DFT results

## Mg3Au4In (P4/mmm)
DFT (r2SCAN) results
E_f: -0.52 eV/atom

## VFeZn (I4mm)
DFT (r2SCAN) results
E_f: -0.04 eV/atom

## YbPo (Fm-3m)
r²SCAN+rVV10 results
E_f: -1.51 eV/atom

## RbPaAs2O6 (R-3)
DFT (r2SCAN) results
E_f: -2.31 eV/atom

## ScZr6Fe2 (C2/m)
DFT (r2SCAN) results
E_f: 0.02 eV/atom

## C9H7Br2NO2 (Cc)
r²SCAN+rVV10 results
E_f: -0.12 eV/atom

## Cs2TiSnO4 (Pmmn)
DFT (r2SCAN) results
E_f: -2.26 eV/atom

## Ca3Cu4Si2 (C2/m)
DFT (r2SCAN) results
E_f: -0.30 eV/atom